Simulation summary

CsLi6TaO6 in R-3m by r2SCAN shifted to the HSE06 gap → long-wavelength index of refraction 1.84, ion-clamped dielectric constant 3.39, optical constant n at 589 nm 1.87, long-wavelength refractive-index anisotropy 0.038, optical birefringence at 589 nm 0.040, V-number 43
barium magnesium antimonide (BaMg5Sb4) in P-3m1 by r2SCAN+rVV10 → elastic tensor component C11 74.7 GPa, elastic tensor component C12 36.6 GPa, elastic tensor component C13 22.8 GPa, elastic tensor component C33 81.7 GPa, elastic tensor component C44 19.0 GPa, elastic tensor component C14 -4.6 GPa
AsP2Sb3Th6 in C2/m by r2SCAN+rVV10 → volume-specific absorption cross-section σ_abs/V of a small sphere in H₂O (400–700 nm) 12 μm²/μm³, volume-specific absorption cross-section σ_abs/V of a small sphere in H₂O (700–1350 nm) 12 μm²/μm³
calcium iridium phosphide (CaIr2P) in I41/amd by r2SCAN → K0 174 GPa
cesium manganese fluoride (Cs4MnF6) in R-3c by r2SCAN+U → E_above_hull 18 meV atom⁻¹, crystal density 4.63 g cm⁻³
magnesium palladium silicide (Mg2PdSi2) in P4/mbm by r2SCAN → density of electronic states at εF 0.30 per eV per atom
intermetallic Ag4In3Sn in Pmm2 by r2SCAN → reflectivity at 450 nm 79 %, reflectivity at 550 nm 80 %, reflectivity at 633 nm 79 %, reflectivity at 650 nm 78 %
4H-zinc monoselenide by r2SCAN → average atomic basin volume of zinc from Bader analysis 14.6 Å^3, average atomic basin volume of selenium from Bader analysis 30.9 Å^3
La3RhPd2Sn3 in P-62m by r2SCAN → Pd 4d orbital occupancy per atom 9.2, occupied Pd 4d band center relative to the Fermi level -3.32 eV, Sn 5s orbital occupancy per atom 1.3, occupied Sn 5s band center relative to the Fermi level -7.40 eV, Sn 5p orbital occupancy per atom 2.7, occupied Sn 5p band center relative to the Fermi level -2.40 eV
CoGeOS in P21/m by r2SCAN+rVV10 shifted to the HSE06 gap → b-axis refractive index at 589 nm 2.82, refractive index at 589 nm for light polarized at 16° to a 2.48, refractive index at 18° from [001] at a wavelength of 589 nm 2.87
intermetallic MgAgGa in P-6m2 by r2SCAN → atomic volume 18.0 Å3/atom
Ca3Pd7In2 in R-3m by r2SCAN → bandwidth of hyperbolic dispersion 0.00 eV, mean interband ε″ (800–2500 nm) 41